First-principles data

DFT (r2SCAN) gives Sn substituting for Ga (site 2 of 4) in Ga4Al4As5Sb3 in P3m1 (1 in 12) (remark: doubtful) a total spin magnetic moment of the cell of 0.250 μ_B and a highest spin moment of any atom of 0.039 μ_B.
SOGGA gives a neutral missing zinc atom (VZn) in Gd2O4Zn in C2/m (supercell of 28 atoms) a total spin magnetic moment of the cell of 54 μ_B and a highest spin moment of any atom of 6.762 μ_B.
DFT (r2SCAN) gives a neutral Am vacancy in AmO2 in Fm-3m (24-atom cell) a total spin magnetic moment of the cell of 31 μ_B and a highest spin moment of any atom of 5.014 μ_B.
HLE17 gives nickel-site palladium (PdNi) in wolframite-type NiO4W (doped with 25% palladium) (remark: not the ground state) a total spin magnetic moment of the cell of 4 μ_B and a highest spin moment of any atom of 1.626 μ_B.
DFT-PBEsol gives a neutral missing phosphorus atom (VP) (4-fold site) in CaP4 in P21/c (supercell of 30 atoms) (remark: doubtful: the moment doesn't fit the electron count, so bands are partly filled on this k-mesh) a total spin magnetic moment of the cell of 0.555 μ_B and a highest spin moment of any atom of 0.107 μ_B.
MGGAC gives neutral oxygen in an interstitial position (O_i) in GaLa3MnS7 in P63 (supercell of 24 atoms) (remark: not the ground state) a total spin magnetic moment of the cell of 10 μ_B and a highest spin moment of any atom of 4.412 μ_B.
DFT (r2SCAN) gives germanium-site indium (InGe) in F6GeK2Mn in R-3 (1/4 substitution) a total spin magnetic moment of the cell of 19 μ_B and a highest spin moment of any atom of 4.380 μ_B.
r2SCAN+rVV10 predicts that selenium-site silicon (SiSe) in wurtzite MgSe in P63mc (1/36 substitution) has a total spin magnetic moment of the cell of 2 μ_B and a highest spin moment of any atom of 0.758 μ_B.